According to r2SCAN meta-GGA, Ag₃Au₃Sn₂ [P-6m2, #187] has a mean atomic volume of 19.0 Å^3/atom.
According to HSE06@PBE, antifluorite Na₂Te has a calculated E_gap of 2.72 eV.
At the DFT (PBEsol) level, ordered PtSi₀.₅Ge₁.₅ [Cm, #8] shows a calculated E_gap of 0.00 eV.
At the DFT (PBE) level, VZrS₄ [P2/m, #10] (remark: doubtful: it includes the strain energy of another functional's geometry) shows a formation enthalpy of -1.15 eV/atom.
At the DFT (PBEsol) level, BaHfCCl [R3m, #160] shows a calculated E_gap of 0.00 eV.
According to PBE+D3(BJ), ordered SnS₁.₅Se₀.₅ [Pmc2₁, #26] (uniaxially strained by -2% along [010]) has a mean atomic volume of 23.2 Å^3/atom.
According to DFT (PBE), ordered Sc₀.₅Ga₀.₂₅Al₀.₂₅N [R3m, #160] (P = 9 GPa) has a volume change of -3.881 %.
According to DFT (PBE), Ag₅CuBi₂ [Pmm2, #25] (at the lattice parameters of Ag₅CuSn₂) has an average nearest-neighbor distance of 2.836 Å and an average Bi-site bond length (12 nearest neighbors) of 3.005 Å.